crystal, space group, case, theory, remark, result
GaNiO₃, R3̄, "(1 0 0) surface, 8.2 Å film", r2SCAN meta-GGA, -, E_vac − E_CBM 6.92 eV
Sc2HfPd3Ge3, Amm2, "neutral Sc-on-Pd antisite (4-fold site), 36-atom cell", vdW-DF3-opt2, -, DOS near EF (about ±0.4 eV) 0.536 states/eV per atom
AuNi₄Sc, F4̄3m, "neutral nickel antisite on the gold site, 24-atom cell, from the pure elements", HSE06 hybrid DFT, doubtful: it includes the strain energy of another functional's geometry, formation energy -1.07 eV
Ru₃MoSi₂, P4/mmm, -, r2SCAN meta-GGA, -, DOS near EF (about ±0.2 eV) 0.367 states/eV per atom
B2 AlCo, Pm3̄m, "copper-for-cobalt substitution, 1 in 16", AM05, -, DOS near EF (about ±0.4 eV) 0.515 states/eV per atom
Nb4AlC2As, P-6m2, -, HSE12s, -, theoretical VBM–CBM gap 0.00 eV
W3AgRh8, P1, close pair, DFT (PBEsol), -, DOS near EF (about ±0.4 eV) 0.704 states/eV per atom; pairwise interaction energy ΔE_int (positive = repulsive) -0.121 eV
GaAl2As3, Cmc21, "(100) surface, 12.0 Å film", DFT-LDA, doubtful: it includes the strain energy of another functional's geometry, surface formation energy 0.83 J/m2
Al₂Ga₅N₇, Imm2, "oxygen-for-nitrogen substitution (site 2 of 4), 14.3% O", r2SCAN+D3(BJ)-ATM, -, theoretical max. energy gap near EF 1.744 eV; theoretical HOMO-LUMO gap 0.000 eV
stannite InZn₂CuS₄, -, "(1 0 0) surface, 8.1 Å film", HSE06 hybrid DFT, doubtful: it includes the strain energy of another functional's geometry, surface formation energy 0.99 J/m2
Nb5WPtAl, Pmm2, -, DFT (PBEsol), -, DOS near EF (about ±0.4 eV) 1.131 states/eV per atom; mixing energy relative to W₆PtAl and Nb₆PtAl in the Pm3̄ structure 14.83 meV atom⁻¹
AuRu₂Nb₂, P4/mbm, "copper-for-gold substitution, 1 in 6", r2SCAN meta-GGA, -, substitution energy E_sub 0.83 eV
NbCu₃SeTe₃, R3m, "antimony-for-selenium substitution, 1 in 4", DFT (PBEsol), -, substitution energy E_sub 1.84 eV
RuWO5, Amm2, "(110) surface, 5.4 Å film", r2SCAN meta-GGA, -, surface formation energy 0.55 J/m2
NbGdO₄, C2/c, "hafnium-for-niobium substitution, 1 in 4", r2SCAN meta-GGA, -, total magnetic moment per cell 27 μ_B; largest local magnetic moment (spin contribution) 6.927 μ_B
LaScPd6, P4/mmm, -, OFR2, -, DOS near EF (about ±0.4 eV) 0.525 states/eV per atom
zircon VGdO₄, -, -, HSE06 hybrid DFT, -, theoretical max. energy gap near EF 4.463 eV; theoretical HOMO-LUMO gap 4.463 eV; largest local magnetic moment (spin contribution) 6.843 μ_B
Al₃AsSb₂, I4̄m2, "(1 0 0) surface, 6.4 Å film", HISS, -, IP 5.55 eV
CdMgS₂, Cm, "(0 1 0) surface, 6.1 Å film", r2SCAN meta-GGA, -, surface formation energy 0.60 J/m2
Mn₃TeO₈, C2/m, "neutral vacant oxygen site (site 1 of 3), 36-atom cell, from the pure elements", r2SCAN meta-GGA, not the ground state, formation energy 3.19 eV
AuPdSb₂, P3̄m1, "(101̄0) surface, 11.1 Å film", DFT (PBEsol), -, surface formation energy 0.69 J/m2
2H-NbS₂, -, "germanium-for-sulfur substitution, 6.25% Ge", DFT-LDA, -, DOS near EF (about ±0.4 eV) 0.521 states/eV per atom
Nb₃Al₄C₆, R3̄m, "neutral vacant carbon site (next to 3 Al and 3 Nb), 52-atom cell, from the pure elements", r2SCAN meta-GGA, -, formation energy 1.11 eV
ZrTiPd2, P4/mmm, "(110) surface, 13.0 Å film", HSE06 hybrid DFT, -, E_vac − EF 3.82 eV
PdRh₄V₅, P4/mmm, -, optB88-vdW, -, DOS near EF (about ±0.4 eV) 1.071 states/eV per atom
Cu₄Sr₄SbAs₃, I4mm, -, HSE06 hybrid DFT, doubtful: it includes the strain energy of another functional's geometry, formation energy per atom -0.80 eV atom⁻¹
NiAs-type ScTe, -, "magnesium-for-scandium substitution, 5.56% Mg", SCAN, -, DOS near EF (about ±0.4 eV) 0.725 states/eV per atom
CoAsTe, P2₁3, "(0 0 1) surface, 14.8 Å film", HISS, -, E_vac − E_CBM 4.33 eV
AlGa₂Rh₄Y, R3̄m, "neutral vacant rhodium site (11-fold site), 32-atom cell", r2SCAN meta-GGA, -, average outward movement of the atoms coordinating the defect site -0.039 Å; largest host-atom relaxation distance 0.168 Å
B2 RuAl, Pm-3m, "Mg substituting for Al, 1 in 16", HSEsol, -, DOS near EF (about ±0.4 eV) 0.608 states/eV per atom
akimotoite (MgSiO₃), -, "tantalum-for-magnesium substitution, 1 in 8", HSE06 hybrid DFT, doubtful: it includes the strain energy of another functional's geometry, substitution energy E_sub 6.11 eV
monoclinic Cu2SiS3, Cc, "(010) surface, 16.6 Å film", DFT-LDA, -, IP 5.50 eV